At the PW91 level, PdPtSe4O10 (P-1) (remark: doubtful: it includes the strain energy of another functional's geometry) shows a ΔEf of -0.68 eV per atom.
According to WC, a thin (100)-oriented layer of Zr₂Zn (approx. thickness 8 Å, Cu instead of the outermost Zn) has a density of states within about 0.2 eV of the Fermi energy of 1.190 states/eV per atom.
At the PBE level, the (10-10) surface of hcp Ni (P63/mmc) (4.3 Å film) shows a work function φ of 4.98 eV. In the lab, Ni (Fm-3m) shows a work function of 5.22 eV.
At the PBE level, the MoFeAl(100) surface (I4mm, tetragonal) (thickness t = 4.2 Å) (remark: doubtful) shows a density of states within about 0.2 eV of the Fermi energy of 1.227 states/eV per atom.